Simulation summary

Compound, Symmetry, Case, Theory, Remark, Result
orthorhombic InAl5P6, "C222, no. 21", "neutral native P interstitial, 24-atom simulation cell", r²SCAN, -, maximum atomic displacement in the host lattice 0.668 Å
monoclinic SrZrPdTe3 (0 1 0), "P2_1/m, no. 11", 4.1 Å thick film, GGA-PBEsol, -, CBM depth below vacuum 4.1 eV
monoclinic LiTlCl4, "C2/m, no. 12", -, rVV10, -, calculated band gap E_g 1.6 eV
triclinic CaB2O4, "P1, no. 1", -, SCAN, -, calculated width of the largest electronic gap close to E_F 6.384 eV; calculated ε(lowest unoccupied) − ε(highest occupied) 6.384 eV
monoclinic Rb2SrSn2Se4 (0 1 0), "C2/m, no. 12", 6.3 Å thick film, HSE, -, CBM depth below vacuum 2.6 eV
trigonal Ru3CuAl2 (11-20), "P-3m1, no. 164", 4.2 Å thick film, HISS, -, electronic density of states near the Fermi level (within about 0.2 eV) 0.649 states/eV per atom
monoclinic Ga6NP2As3, "Pm, no. 6", "S substitutional on N, on 1 of 4 sublattice sites", MS0, -, calculated ε(lowest unoccupied) − ε(highest occupied) 0.000 eV
hexagonal ZrTi6Sb6, "P6/mmm, no. 191", -, r²SCAN, -, electronic density of states near the Fermi level (within about 0.4 eV) 0.532 states/eV per atom
Ag7Sn, Fm-3m, "Pb substituting for Sn, 1 in 4", r²SCAN, doubtful, electronic density of states near the Fermi level (within about 0.4 eV) 0.286 states/eV per atom
cubic TiFeCoGa (1 1 0), "F-43m, no. 216", 8.1 Å thick film, r²SCAN, doubtful, γ_surf 2.3 J m-2
rhombohedral Sc2InN, "R-3m, no. 166", "neutral native In interstitial, 28-atom simulation cell, with respect to the elemental phases", SCAN+rVV10, doubtful: it includes the strain energy of another functional's geometry, defect formation energy 2.6 eV
MoWO6, P1, -, HSE, doubtful: it includes the strain energy of another functional's geometry, ΔE_mix vs. Cc MoO3 and Cc WO3 0.287 meV per atom